First-principles data

When substitutional tantalum on the carbon site (Ta<sub>C</sub>) in 4H-silicon carbide (4H phase, k site of the C sublattice, net charge +3, off-center relaxation of Ta to a vacancy–interstitial-type geometry) is calculated with PBEsol (remark: from a small supercell, whose images affect the defect strongly), the on-site force constant of Ta (softest direction) is 25.5 eV/Å², the on-site force constant of Ta (intermediate direction) is 38.0 eV/Å² and the on-site force constant of Ta (stiffest direction) is 38.7 eV/Å².